Calculated properties

- Au1 Ba6 Ir1 (space group C2): linear response in r2SCAN EPC constant λ calculated with r2SCAN 0.14
- Hg1 O6 V2 (space group Pbcn): r2SCAN+D4 elastic shear modulus 38 GPa, E-modulus 104 GPa
- Ag1 Al4 In1 Te8 (space group C2): DFT-HSE06 calculated bandgap 1.23 eV
- Ba6 Gd2 O18 Te3 (space group Immm): DFT-r2SCAN (remark: the magnetic order is undecided) net magnetic moment μ 0.00 μ_B/atom
- Ag3 Mn1 (space group I4/mmm): phonons alone in PBEsol, with the spins held in order, at 300 K ρ_ph(300 K) 8.31 μΩ-cm, phonon-limited electron mean free path at 300 K 23.8 nm
- Cd1 Mg1 Se1 Te1 (space group R3m): r2SCAN+rVV10 incompressibility 45 GPa
- PbAs2O6 (space group P-31m): DD-r2SCANH with spin-orbit coupling DD-r²SCANH E_g(min. direct) − E_g(fundamental) 0.37 eV
- Nb3S4 (space group P63/m): DFT-r2SCAN E_form -1.31 eV/atom
- Br2 Hf1 (space group P63/mmc): HSE06+D3 calculated smallest direct band-gap energy E_g,dir 1.99 eV, ρ 8.18 g/cm^3, formation energy ΔE_cp relative to the most competing phases 9 meV/atom
- Mg3 N7 Zr4 (space group I4/mmm): r2SCAN+rVV10 width of the transparency window above the lowest plasmon 0.39 eV, spectral width of the hyperbolic region 0.62 eV, chroma 10, CIE 1976 lightness (L*) 49, redness (a*) 0.00, yellowness (b*) -10
- La1 O4 Ta1 (space group P2/c): DFT-HSE06 calculated smallest direct band-gap energy E_g,dir 5.83 eV, calculated energy gap including spin-orbit interaction 5.53 eV
- Hf2 Pb3 S7 (space group Cmc21): r2SCAN+rVV10 ρ 6.82 g/cm^3, formation energy ΔE_cp relative to the most competing phases 52 meV/atom, cohesive energy per atom 4.89 eV/atom